| Formula | Symmetry | Functional | n-type DOS effective mass [m_e] | N_C (300 K) [cm^-3] | Energy separation between the two lowest conduction bands [eV] | Effective hole mass [m_e] | Hole DOS effective mass [m_e] | Effective valence band density of states (300 K) [cm^-3] |
|---|---|---|---|---|---|---|---|---|
| α-ScO(OH) | Pnma | r2SCAN meta-GGA | 5.2 | 3e+20 | 0.00 | 2.4 | 2.8 | 1.2e+20 |